First-principles data

According to r²SCAN, Cu5In3 (Pm) has a density ρ of 8.75 g/cm³, a crystal binding energy relative to isolated atoms of 3.30 eV per atom and a total DOS at the Fermi energy of 0.261 per eV per atom.